- reaction Rh(EtCp)(cod)* → Rh(cyclo[CH2CH2CHCHCH2CHCHCH])(EtCp)* + H* on Rh(111) precovered with 5.7 CO per nm², 1.57 nm² cell, cod: 1,5-cyclooctadiene: rev-vdW-DF2 (remark: the barrier may be too high, as the path starts above the reactants' lowest state) transition-state C–H bond length for the bond being broken 1.57 Å, modulus of the imaginary harmonic frequency of the transition structure on a rigid slab 871 1/cm, Bader charge on the adsorbate in the transition state (net) 0.58 e, ZPE correction to the forward barrier -0.14 eV
- conversion of surface-bound cyclo[C(CH₂CH₃)(O)CHCHCHCH] to cyclo[C(CH₂CH₃)(O)CHCCHCH] by O adatoms, with OH* as co-product, on Ir(100): rev-vdW-DF2 (remark: the barrier may be too low, as DFT didn't follow the whole path) transition-state C–H bond length for the bond being broken 1.63 Å, r(H···O) of the newly forming bond in the transition structure 1.06 Å, modulus of the imaginary harmonic frequency of the transition structure on a rigid slab 154 1/cm, Bader charge on the adsorbate in the transition state (net) -1.12 e, ZPE correction to the forward barrier -0.12 eV